DFT results

## Li4Co3OF8 (Cm), neutral vacancy on the Li sublattice (site 4 of 4), 48-atom cell, from the pure elements
PBEsol results
formation enthalpy: 3.2 eV

## Fe2PtPd (Pmmm), (110) face, 8.7 Å film
PBEsol results
magnetic moment: 1.7 μB per atom

## VSn2 (Fddd), Sb incorporated on the Sn sublattice (site 2 of 2), 12.5% Sb
AM05 results
electronic density of states near the Fermi level (within about 0.4 eV): 0.685 states/eV per atom

## InSbSTe2 (R3m), sheet, 1 layer
r²SCAN+D3(BJ) results
average distance from each atom to its closest neighbor: 2.846 Å
height difference Δz between the highest and lowest atoms: 6.935 Å
length of lattice vector a: 4.097 Å